[RPBE//rev-vdW-DF2] MoOBr₂* → MoOBr* + Br* on Mo(110) (remark: this method puts whole depositions too far uphill): reaction energy (each species adsorbed separately) = -0.89 eV
[PBEsol (partly with r²SCAN force constants) + T-matrix and Boltzmann transport] monoclinic HfO2 (P21/c), Ta on Hf's site, charge +1, no free-carrier scattering, 1e20 defects/cm³, averaged over directions (remark: the same calculation in r2SCAN missed its lab check on dopants that give free carriers; the defect's scattering is probably a little low; the change in the bonds probably reaches beyond the atoms calculated; the host's anharmonic force constants fit less well than usual): lattice thermal conductivity at 300 K (with only the defect's force-constant change) = 12.9 W/(m K)
[transition-state theory on rev-vdW-DF2//r²SCAN+rVV10] methylated amorphous SiO₂ as a model for SiOCH, with 2.8 Si–CH₃ nm⁻² and 1.4 OH nm⁻², benzenethiol adsorbed, 1.45 nm² cell, gas at 10 Pa (remark: not checked against measurements; one patch of a glass that a learned potential made; the slab may have a lower form): log10 of the equilibrium fractional coverage by the intact molecule, ignoring reactions (250 °C) = -6.3
[r²SCAN on HSE06 geometries] wurtzite ZnO, substitutional vanadium on the Zn site, charge +2, spin 1/2, about Cs symmetry, nucleus: Zn with 4 O at 1.93 to 2.11 Å, 3.27 Å from the atom with the most spin, mean of 2 alike: quadrupole coupling eQVzz/h of ⁶⁷Zn = 25.4 MHz, net spin on the atom (in its Voronoi cell) = 0.003 electrons
[rev-vdW-DF2] the reaction SiH2I2* → SiH2I* + I* on Si-terminated hexagonal MoSi2(10-11) (remark: not checked against measurements; the surface itself rearranges): reaction energy (each species adsorbed separately) = -1.32 eV
[HSE06 on r²SCAN geometries] amorphous In-Zn oxide (In:Zn = 1:3), O atom (bonded to 1 In and 3 Zn; to 1 In and 4 Zn without the defect; 3.10 Å from the defect) at an O vacancy (charge +2; the missing O was bonded to 3 In and 1 Zn; nearest metals Zn at 1.7 Å, In at 2.6 Å, In at 2.7 Å, In at 2.8 Å and Zn at 3.2 Å) (remark: such values missed their lab check; a learned potential made the glass; includes a lasting rearrangement of the glass): quadrupole coupling C_Q of ¹⁷O = 1.26 MHz
[a collision-limit estimate on ωB97M-V//PBE0-D3(BJ)] gas-phase reaction BMe2(CH2SiMe3) → BMe2 + CH2SiMe3 (remark: not checked against measurements): log10 of an upper bound on the high-pressure rate constant in s⁻¹ (200 °C) = -28.9, log10 of an upper bound on the high-pressure rate constant in s⁻¹ (300 °C) = -20.2, log10 of an upper bound on the high-pressure rate constant in s⁻¹ (400 °C) = -14.1
[LAK on r²SCAN geometries] amorphous phase of In-Ga-Zn-O with 1:1:2 cation stoichiometry, O vacancy holding one H (charge 0; as H on metal; the missing O was bonded to 2 Ga and 1 Zn; nearest metals In at 1.9 Å, Zn at 2.2 Å, Ga at 2.7 Å, In at 3.0 Å and Ga at 3.1 Å) (remark: not checked against measurements; a learned potential made the glass; it may ionize in a larger cell; this form is never the stable one in HSE06): standard deviation of the whole ESR pattern from In, Ga and H hyperfine splittings = 427.5 mT, standard deviation of the whole ESR pattern from In, Ga and H hyperfine splittings (without the nucleus that adds most) = 8.0 mT, participation ratio of the spin (as a share of a cell of about 160 atoms) = 0.040
[RPBE//rev-vdW-DF2] the reaction Al(CH3)2(Cp)* → Al(CH3)2* + (Cp)* on Al-terminated Al3Ta(110) (remark: this method puts whole depositions too far uphill): reaction energy (each species adsorbed separately) = -0.20 eV
[optB88-vdW//rev-vdW-DF2] reaction star-C4* → CCC* + C* on Al/Ir-terminated IrAl(110), star-C4: three bare carbon atoms around a fourth (remark: not checked against measurements): reaction energy (each species adsorbed separately) = -0.72 eV
[HSE06 on r²SCAN geometries] amorphous phase of In-Ga-Zn-O with 3:1:1 cation stoichiometry, In atom (bonded to 6 O; 3.62 Å from the defect) at an O vacancy holding one H (charge -1; as H on metal; the missing O was bonded to 3 In and 1 Ga; nearest metals Ga at 1.4 Å, In at 2.0 Å, In at 2.5 Å, In at 3.6 Å and Ga at 3.9 Å) (remark: such values missed their lab check, which had only other elements; a learned potential made the glass; metals trap two of the electrons, and in HSE06 such forms are almost never as stable as charge +1): quadrupole coupling C_Q of ¹¹⁵In = -118 MHz
[scalar-relativistic PBE0] isolated neutral O–Mg atom pair, lowest electronic state found, classical scattering by the repulsive part of the potential, by centre-of-mass energy (remark: not checked against measurements): momentum-transfer cross section (at 100 eV) = 1.85 Å², momentum-transfer cross section (at 300 eV) = 0.925 Å², momentum-transfer cross section (at 1000 eV) = 0.401 Å², momentum-transfer cross section (at 3000 eV) = 0.152 Å²
[harmonic transition-state theory on RPBE//rev-vdW-DF2] the reaction SiN* → N* + Si* on Si-terminated tetragonal WSi2(112) (remark: the surface itself rearranges; the saddle has no imaginary mode on a rigid slab): log10 of the forward rate constant in s⁻¹ (200 °C) = 7.7, log10 of the forward rate constant in s⁻¹ (300 °C) = 8.7, log10 of the forward rate constant in s⁻¹ (400 °C) = 9.3
[r²SCAN on HSE06 geometries] β-Si₃N₄ (P6₃/m), Al_Si, charge 0, spin 1/2, about Cs symmetry, nucleus: Si with 4 N at 1.73 to 1.74 Å, 4.25 Å from the atom with the most spin, mean of 2 alike: net spin on the atom (in its Voronoi cell) = -0.001 electrons
[LAK on r²SCAN geometries] amorphous In-Ga-Zn oxide (In:Ga:Zn = 1:2:1), O atom (neighbours Ga at 1.82 Å (which has 4 O), Zn at 1.89 Å (4 O), In at 2.04 Å (3 O); 3.11 Å from the defect) at an O vacancy (charge +1; the missing O was bonded to 1 In, 1 Ga and 1 Zn; nearest metals In at 1.9 Å, Zn at 2.0 Å, Ga at 2.6 Å, Ga at 3.7 Å and Ga at 3.9 Å) (remark: not checked against measurements; a learned potential made the glass; this form is never the stable one in HSE06): isotropic ¹⁷O hyperfine coupling = -43.6 MHz, principal ¹⁷O hyperfine value (smallest in size) = -32.8 MHz, principal ¹⁷O hyperfine value (middle in size) = -33.1 MHz, principal ¹⁷O hyperfine value (largest in size) = -65.0 MHz
[r²SCAN+rVV10] free-standing (001) slab of tetragonal (P42/nmc) Hf₀.₅Zr₀.₅O₂ with 6 cation layers, indexed on a 3.6 × 3.6 × 5.2 Å cell, Hf and Zr in alternate planes, with 1 × (O replaced by 2 F) on each face per 26 Å² cell (remark: not checked against measurements; the film left that phase as it relaxed, and what it became depends on the search): effective coordination number in cation layer 1 (counted from the surface, mean of both faces) = 6.1, effective coordination number in cation layer 2 (counted from the surface, mean of both faces) = 6.6, effective coordination number in cation layer 3 (counted from the surface, mean of both faces) = 6.6
[r²SCAN + T-matrix and Boltzmann transport] 3C-silicon carbide (F-43m, no. 216), manganese atom occupying a carbon lattice site, defect charge +1, 2S = 2, off-center Mn (vacancy-interstitial-like geometry), n_def = 1×10²⁰ cm⁻³, BTE-RTA at 300 K, phonon-carrier scattering not included (remark: this method missed its lab check on dopants that give free carriers; the defect's scattering is probably a little low; leaves out scattering by the defect's spin or reorientation; may not be converged in the phonon mesh): phonon frequency (below which 50% of the heat is carried) = 1.9 THz, phonon mean free path (below which 50% of the heat is carried) = 4400 nm
[r²SCAN] amorphous phase of In-Ga-Zn-O with 3:1:2 cation stoichiometry, O atom (bonded to 1 In, 1 Ga and 2 Zn; 3.94 Å from the defect) at interstitial H (charge -1; as H on metal; nearest metals Zn at 1.8 Å, In at 1.9 Å, Zn at 2.5 Å, In at 2.7 Å and Ga at 3.3 Å) (remark: such values missed their lab check; a learned potential made the glass; usually not the lowest form at this charge; includes a lasting rearrangement of the glass; the sign means little, as η is near 1): quadrupole coupling C_Q of ¹⁷O = -1.98 MHz, field-gradient asymmetry η = 0.96
[PBE0-D3(BJ)//ωB97X-D3(BJ)] gas-phase dissociative electron attachment e⁻ + SeMe(vinyl) → Se(vinyl)⁻ + CH3 (remark: not checked against measurements): thermochemical threshold energy at 0 K = 0.57 eV
[r²SCAN+rVV10] polar orthorhombic Hf₀.₅Zr₀.₅O₂ (space group 29) with cation-site Sr at 3.12% and compensating O vacancies on 1.56% of the O sublattice, (001) film at 0% biaxial strain, one quasi-random Zr16Hf15SrO63 cell (remark: not checked against measurements): calculated band gap (counting any defect levels) = 4.05 eV
[r²SCAN] amorphous InGaZnO4, Ga atom (bonded to 4 O; to 5 O without the defect; 2.24 Å from the defect) at an O vacancy (charge +2; the missing O was bonded to 3 In and 1 Ga; nearest metals In at 2.2 Å, Ga at 2.2 Å, In at 2.4 Å, In at 2.9 Å and Zn at 3.5 Å) (remark: not checked against measurements; a learned potential made the glass; without the cell's charged background, about 0.2 eV higher per unit of positive charge; with the core hole its sign may differ): initial-state Ga 1s binding-energy shift (relative to its element's mean in the defect-free film) = -0.15 eV, initial-state Ga 1s binding-energy shift (relative to the same atom without the defect) = 0.17 eV
[r²SCAN on HSE06 geometries] monoclinic Ga₂O₃, V_Ga, charge -2, spin 1/2, on the Ga site with 4 O at a mean 1.84 Å, about Cs symmetry, nucleus: Ga with 6 O at 1.92 to 2.05 Å, part of the defect, 3.64 Å from the atom with the most spin (remark: the state is in doubt): quadrupole coupling eQVzz/h of ⁶⁹Ga = 15.2 MHz, net spin on the atom (in its Voronoi cell) = 0.000 electrons
[ωB97M-V//ωB97X-D3(BJ)] gas-phase dissociative electron attachment e⁻ + RhMeF → RhMe + F⁻ (remark: not checked against measurements; a ground state's spin is unsure): thermochemical threshold energy at 0 K = 0.55 eV
[RPBE on rescaled r²SCAN geometries] Al₃Sc (Pm3̄m), freestanding 4.01 nm (111) film, 17 atomic layers (remark: not checked against measurements): excess energy over the bulk crystal (0 K) = 0.059 eV/atom, excess energy per nominal surface area (0 K) = 1.09 J/m²
[r²SCAN+rVV10] polar orthorhombic HfO₂ (space group 29) with cation-site Gd at 6.25% and compensating O vacancies on 1.56% of the O sublattice, (001) film at -3% biaxial strain, one quasi-random Hf30Gd2O63 cell: density = 10.747 g/cm³, effective polar phonon frequency = 325 cm-1
[harmonic transition-state theory on r²SCAN+rVV10//rev-vdW-DF2] cyclo[CH₂CH₂CH₂CHCH]* → cyclo[CH₂CH₂CHCHCH]* + H* on Co(0001) (remark: the same calculation in rev-vdW-DF2 missed its lab check on barriers): log10 of the forward rate constant in s⁻¹ (200 °C) = 8.3, log10 of the forward rate constant in s⁻¹ (300 °C) = 9.1, log10 of the forward rate constant in s⁻¹ (400 °C) = 9.7, log10 of the backward rate constant in s⁻¹ (300 °C, per site at unit coverages) = 8.0, log10 of the reaction probability per collision from the gas (300 °C) = 0.0
[rev-vdW-DF2] pristine Ru(0001), ordered monolayer of the alcohol C18H38O (R-OH → RO* + ½ H2, R = octadecyl), 3.97 molecules per nm², 1 per cell (remark: not checked against measurements): reaction energy per molecule (from the uncoated surface and the gas, negative if favourable) = -2.28 eV, reaction energy per area (from the uncoated surface and the gas, negative if favourable) = -9.1 eV/nm², work function of the uncoated surface = 5.39 eV
[ωB97X-D3(BJ)] gas-phase reaction Si(OCH3)3(CH2CH2CH3) + cyclo[OSiH2OSiH2OSiH2] → Si(OCH3)2(CH2CH2CH3)(OSiH2OSiH2OSiH2OCH3), second reactant: a molecular model of a siloxane ring of three Si; surface modeled: silica: transition-state entropy at 298 K and 1 bar (relative to the separated reactants, singlet path, step 1 of 2) = -214.8 J/(mol K), zero-point contribution to the transition-state enthalpy (relative to the separated reactants, singlet path, step 1 of 2) = 8.2 kJ/mol
[PW6B95-D3(BJ)//ωB97X-D3(BJ)] silyl-transfer reaction NbF₅ + SiH₂Cl₂ → Nb(SiHCl₂)F₄ + HF in the gas phase (remark: not checked against measurements): reaction enthalpy at 298 K = 151.5 kJ/mol
[HSE06] nitrogen dangling bond backed by one aluminum and two gallium atoms in the vicinity of the Al₂O₃/Al₀.₂₅Ga₀.₇₅N(0001) interface, 1.1 Å into the Al0.25Ga0.75N from interface 2, the N face, (000-1), of Al0.25Ga0.75N against Al2O3, total charge 0, reaction: N• + H2 → N-H + H (remark: one path at one site in one model; a doubtful saddle; no saddle lies above both ends; not checked against measurements): energy of the transition state relative to the neutral dangling bond alone and H2 in the gas = 0.85 eV
[r²SCAN+rVV10] clean Si(111)-2x2, adatom model, reaction AsH3(g) → AsH2* + H* (dissociative adsorption; AsH2 goes to the Si adatom and H to the Si rest atom) at an adatom and the nearest rest atom (bare Si and bare Si), 1.54 nm² cell (remark: this method missed its lab check on barriers): activation barrier (from the adsorbed state) = 0.07 eV, transition-state energy (relative to the separated reactants) = -0.24 eV, reverse barrier = 1.88 eV
[r²SCAN] bixbyite In₂O₃, interstitial Fe (Feᵢ) diffusion, path: the lowest for long-range travel, charge +2 (remark: a rival form or path lies close; the supercell may bias an open shell's anisotropy; it may have changed its form; not checked against measurements): migration barrier at +2% biaxial strain in the (001) plane in the most favourable orientation = 0.636 eV